Calculated properties

| Formula | Symmetry | System | Theory | Electron affinity χ [eV] |
|---|---|---|---|---|
| Ga2Al2C3 | R-3m | (11-20)-oriented surface, 8.4 Å thin film | PBE+D3(BJ) | 3.9 |